Simulation summary

Compound & Functional & Result \\
\hline
Ag(001)/Co-terminated CoSi(111) stack & r²SCAN+rVV10 & work of separation 2.12 J/m^2; effective work of adhesion min(W_sep, 2γ_metal) 2.12 J/m^2; contact angle θ 50 °; vertical distance across the interface 1.62 angstrom \\
I4/mmm SrO2(001) on Fm-3m Mg2Sn(111) & r²SCAN+rVV10 & work of separation 2.16 J/m^2; shortest distance across the interface 1.94 angstrom; interface dipole -0.55 eV \\
C2/m BaBiO3(001) on Fm-3m Rb2Te(111) & r²SCAN+rVV10 & work of separation 0.75 J/m^2; shortest distance across the interface 2.73 angstrom; interface dipole 0.64 eV \\
Pm-3m MgPd(110) on Fm-3m HfB12(110) & r²SCAN+rVV10 & work of separation 2.81 J/m^2; shortest distance across the interface 2.13 angstrom; Φ(MgPd) − Φ(HfB12) -0.94 eV \\